Calculated properties

crystal, symmetry, system, method, remark, result
polar Pca2₁ phase of ZrO2 with 6.25 cat.% Mg and compensating vacancies on 3.12% of O sites, -, "in-plane cell vectors of the polar phase's (001) plane scaled by +2% biaxial strain, own orientation of lowest energy, one special quasi-random Zr30Mg2O62 cell", PBEsol, not checked against measurements, shortest axis of the pseudocubic unit cell 4.998 Å; intermediate-length cell edge in the pseudocubic setting 5.157 Å; longest pseudocubic lattice constant 5.332 Å
amorphous phase of In-Ga-Zn-O with 3:1:1 cation stoichiometry, -, "Ga atom (bonded to 6 O; to 5 O without the defect; 2.45 Å from the defect) at interstitial H (charge +1; as a hydroxyl; nearest metals Ga at 2.4 Å, In at 2.6 Å, In at 2.7 Å, Zn at 2.8 Å and In at 3.0 Å)", r²SCAN, "not checked against measurements; a learned potential made the glass; without the cell's charged background, about 0.2 eV higher per unit of positive charge; with the core hole its sign may differ", initial-state gallium 1s core-electron binding energy minus its mean value in the film without defects 0.09 eV; initial-state Ga 1s core-level binding energy shift relative to the same atom in the defect-free structure 0.06 eV
otherwise H-covered Si(110), -, "reaction Br* + H* → HBr(g) (recombinative desorption) at two top atoms that face each other across a trough (Ge-Br and Ge-H), 1.25 nm² cell", RPBE//r²SCAN+rVV10, not checked against measurements, ΔE_rxn (separated products) 1.96 eV
gas-phase ligand exchange Ni(CH2CHCH2)Cp + SiH2I2 → NiCpI + SiH2ICH2CHCH2, -, -, CCSD(T)//ωB97X-D3(BJ), not checked against measurements; a large T1 diagnostic, reaction enthalpy ΔHr (298 K) 25.8 kJ/mol
tetragonal hafnium(IV) silicate, "I41/amd, no. 141", "yttrium on the hafnium site complexed with silicon on the hafnium site (YHf–SiHf), charge -2, spin 1/2, about C1 symmetry, nucleus: O with 2 Si at 1.65 to 1.75 Å and 1 Hf at 2.31 Å, 1.75 Å from the atom with the most spin", HSE06, -, spin-up minus spin-down p occupation in the atom's PAW sphere 0.032 electrons
bilayer heterojunction with a ZrS2 top layer and a polar CuGaP2Se6 bottom layer, -, "√3×√3 on 1×1, rotated 30°, polar layer strained to match, dipole switched from pointing away from ZrS2 to pointing toward it", rev-vdW-DF2, not checked against measurements, "change in electrostatic potential difference (top vacuum minus bottom vacuum) 0.556 V; shift in VB offset, ZrS2 VB top minus polar-layer VB top -0.235 eV; CBO change (ZrS2 minus polar layer) -0.291 eV; change in the mean on-site electrostatic potential of ZrS2 referenced to that of the polar layer 0.252 V"
a-InGaZnO4 obtained at a quenching rate of 3 K ps⁻¹, -, "O atom (bonded to 1 In, 1 Ga and 1 Zn; 3.15 Å from the defect) at interstitial H (charge -1; as H on metal; nearest metals In at 1.8 Å, Zn at 2.5 Å, Ga at 2.9 Å, In at 3.1 Å and Ga at 3.1 Å)", r²SCAN, such values missed their lab check; a learned potential made the glass; usually not the lowest form at this charge; includes a lasting rearrangement of the glass, ¹⁷O quadrupolar coupling constant C_Q 6.03 MHz; electric field gradient asymmetry parameter 0.43
"clean (010)-oriented NiSi surface (Pnma convention, b shorter than a and c)", -, "surface Ni atom (bonded to 4 Si, and to Cl of the adsorbate; 0.2 Å above the adsorbate-free surface's top heavy atom) beside intact adsorbed InCl3, surface concentration Γ = 0.89 nm⁻²", r²SCAN on r²SCAN+rVV10 geometries, "the thin slab distorts; the surface is metastable, as it has a lower form; partly dissociated, with a bond stretched by over 18%; at best metastable, as a reacted form is lower", "ground-state Bader charge of Ni -0.31 e; Ni Bader charge (core-hole state, incl. hole charge) 0.04 e"
"lanthanum and molybdenum co-doped ZrO2, antipolar orthorhombic phase (Pbca), at 12.5% and 6.25% of cation sites, respectively", -, "zero pressure, one Zr26La4Mo2O64 SQS", HSE06 on r²SCAN+rVV10 geometries, not checked against measurements, calculated electronic band gap (counting any defect levels) 3.09 eV
HCOOH* → HCO* + OH* step on chd-precovered Ru(0001) (1.3 chd nm⁻²), -, "1.59 nm² cell, chd: 1,3-cyclohexadiene", optB88-vdW//rev-vdW-DF2, the same calculation in rev-vdW-DF2 missed its lab check on clean surfaces' barriers; an adsorbed state may be short-lived; the search may have missed a lower arrangement of the layer, reverse activation barrier from the separately adsorbed products 0.69 eV
Cl on O's site in amorphous Ga-Zn oxide (Ga:Zn = 1:1), -, "mean over sites, Fermi level at the conduction band minimum, against ½Cl2 and ½O2", r²SCAN, a learned potential made the glass; not checked against measurements, E^f (q = +1) 1.92 eV
Ta(CH3)3Cl2 adsorbed on Si-terminated TaSi2(10-12) precovered with 13.8 H per nm², -, 1.53 nm² cell, RPBE//rev-vdW-DF2, the same calculation in rev-vdW-DF2 missed its lab check on clean surfaces, adsorbate binding energy (negative = attractive) 0.37 eV
bare Al(111), -, "ordered monolayer of the carboxylic acid C12H24O3 (R-COOH → RCOO* + ½ H2, R = 11-hydroxyundecyl), 3.63 molecules per nm², 1 per cell", optB88-vdW on rev-vdW-DF2 geometries, not checked against measurements; noisy by about 0.05 eV, work function of the surface without the monolayer 4.23 eV
"fluorinated monoclinic HfO2(-111), with 18.3 F per nm²", -, "ligand transfer F* + CCl4 → Cl* + CFCl3, which hands Cl to a top Hf atom (originally bonded to 5 F and 3 O), 1.31 nm² cell", r²SCAN+rVV10, "not checked against measurements; other bonds change too; the product has a lower form; the starting site has a lower form; the surface is metastable, as it has a lower form", "E_rxn, isolated reactants to isolated products 1.03 eV; E_des(product) 0.61 eV"
bare (101) surface of anatase TiO2, -, "C atom (bonded to 2 C and F; one of 2 alike) of intact adsorbed hexafluorobutadiene, surface concentration Γ = 0.86 nm⁻²", r²SCAN on r²SCAN+rVV10 geometries, "at best metastable, as a reacted form is lower", "ground-state Bader charge of C 0.86 e; C Bader charge (core-hole state, incl. hole charge) -0.57 e; gain in QTAIM electron population of the adsorbate due to the core hole (exaggerates the charge transfer) 0.11; spread of the C 1s initial-state shifts across like atoms (highest minus lowest) 0.12 eV"
AlH3* → AlH2* + H* on θ-CuAl2(101) (Al/Cu-terminated), -, -, optB88-vdW//rev-vdW-DF2, the same calculation in rev-vdW-DF2 missed its lab check, energy barrier for the surface reaction from the adsorbed initial state 0.25 eV; transition-state energy referenced to the vapour-phase reactant -1.30 eV
cubic indium monoarsenide, "F-43m, no. 216", "uniaxial deformation normal to the (110) planes, Poisson effect suppressed", RPBE, -, Cauchy stress at 18% tensile strain 8.06 GPa; Cauchy stress at 21% tensile strain 8.34 GPa; Cauchy stress at 24% tensile strain 8.40 GPa; Cauchy stress at 27% tensile strain 8.28 GPa; Cauchy stress at 30% tensile strain 8.00 GPa
amorphous In-Ga-Zn oxide (In:Ga:Zn = 1:3:2), -, "Zn atom (bonded to 4 O; 2.63 Å from the defect) at interstitial H (charge +1; as a hydroxyl; nearest metals Ga at 2.4 Å, Zn at 2.6 Å, In at 3.0 Å, Ga at 3.1 Å and Zn at 3.3 Å)", HSE06 on r²SCAN geometries, such values missed their lab check; a learned potential made the glass, C_Q(⁶⁷Zn) 14.7 MHz
a-InZnO (In:Zn = 2:1), -, "O atom (bonded to 4 In; 2.85 Å from the defect) at an O vacancy (charge 0; the missing O was bonded to 3 In and 1 Zn; nearest metals Zn at 1.8 Å, In at 1.8 Å, In at 2.5 Å, In at 2.7 Å and Zn at 3.8 Å)", r²SCAN, such values missed their lab check; a learned potential made the glass, ¹⁷O quadrupolar coupling constant C_Q 2.40 MHz; electric field gradient asymmetry parameter 0.88
cubic ordered In0.75Al0.25As, "P-43m, no. 215", "manganese on the indium site (MnIn), ordered alloy, under the most favorable growth conditions for the defect, Δμ_Mn = -1.04 eV and Δμ_In = -0.72 eV relative to the elemental phases", r²SCAN+rVV10 with HSE06 band edges, not converged with the cell's size; not checked against measurements, "formation energy (charge 0, Fermi level at VBM) 1.11 eV"
periclase (magnesium monoxide), -, "carbon on the oxygen site (CO), μ_tot(q = +1) = 3 μB, μ_tot(q = 0) = 2 μB", HISS, this method missed its lab check, donor level (+/0) above Ev 3.10 eV; donor ionization energy (+/0) 4.71 eV
ordered Hf0.5Zr0.5O2, "Pc, no. 7", "titanium on the hafnium site complexed with carbon on the oxygen site (TiHf–CO), polar orthorhombic phase, Hf and Zr in alternate (001) planes, charge -2, at a 4-fold site of O, C1 symmetry, local vibrational mode: the only one, mainly a stretch of Ti-C", PBEsol at r²SCAN's lattice, "its lab check passed, but had no case like this", harmonic vibrational frequency 845 cm-1
hexagonal aluminium nitride, "P63mc, no. 186", "Na interstitial at a threading edge dislocation, Burgers vector 1/3⟨11-20⟩, line along [0001], glide plane (1-100), core structure: 4 ring, one defect per 10.0 Å of line", dielectric-dependent r²SCAN hybrid on r²SCAN geometries, "the same calculation in r2SCAN missed its lab check in Si; the clean core has a lower form, which was corrected for; the core shifts or is rebuilt, so it depends on the defects' spacing", "Eb to the dislocation (q = +1, Eb > 0 attractive) 3.52 eV"
the gas-phase ligand exchange TaH(CH3O)4 + BH3 → TaH2(CH3O)3 + BH2OCH3, -, -, r²SCAN-D4//ωB97X-D3(BJ), not checked against measurements, reaction enthalpy ΔHr (298 K) -4.5 kJ/mol